SrMgAlSn2 (space group I-4m2), neutral Sn interstitial, 45-atom cell
functional: r2SCAN meta-GGA
average DOS within approximately ±0.4 eV of the Fermi level: 0.322 states/eV per atom

LaScIn (space group P4/nmm)
functional: HSE06 hybrid DFT
average DOS within approximately ±0.4 eV of the Fermi level: 0.986 states/eV per atom

SnCuAu2 (space group R3m)
functional: r²SCAN+SOC
average DOS within approximately ±0.4 eV of the Fermi level: 0.336 states/eV per atom

Ni7CoFe4 (space group P-1), neutral nickel monovacancy (site 3 of 4), 24-atom cell
functional: DFT (PBEsol)
average DOS within approximately ±0.4 eV of the Fermi level: 1.047 states/eV per atom
spin polarization ratio near the Fermi energy: -55.14 %
total spin moment ms of the cell: 32.85 Bohr magnetons
maximum atom-resolved spin moment: 2.731 Bohr magnetons

Mg9In2Al (space group P4/mmm), Ca substituting for Mg (site 1 of 4), 1 in 36
functional: DFT-LDA
average DOS within approximately ±0.4 eV of the Fermi level: 0.410 states/eV per atom

Sc4TeSe3 (space group Pmmm), neutral scandium monovacancy (site 1 of 3), 32-atom cell
functional: r2SCAN meta-GGA
average DOS within approximately ±0.4 eV of the Fermi level: 0.589 states/eV per atom

Zr6RuBi2 (space group P31m), Ta substituting for Zr (13-fold site), 1 in 18
functional: HSE06 hybrid DFT
remark: doubtful: the cell isn't fully relaxed
average DOS within approximately ±0.4 eV of the Fermi level: 0.620 states/eV per atom

AlPt2Mg (space group P4/mmm), neutral platinum-on-aluminum antisite defect, 32-atom cell
functional: r²SCAN+SOC
average DOS within approximately ±0.4 eV of the Fermi level: 0.241 states/eV per atom